Computed values

DFT (PBE) run on LaTaP2I2 [R-3m] finished: density = 6.767 g/cm³, mean distance to the nearest neighbour = 2.756 Å, lattice constant a = 5.253 Å, lattice constant c = 19.58 Å, mean distance from the I site to its 6 nearest neighbours = 3.120 Å
DFT-LDA run on RhSb3 [Im-3], +1.2% biaxial strain in the (001) plane finished: density = 7.850 g/cm³, mean distance to the nearest neighbour = 2.604 Å, shortest distance from Sb to its first shell of neighbours = 2.592 Å, longest distance from Sb to its first shell of neighbours = 2.987 Å, strain normal to the (001) plane = -0.660 % [experiment: unstrained RhSb3 (skutterudite, Im-3): density = 7.9 g/cm³ (298 K, X-ray density)]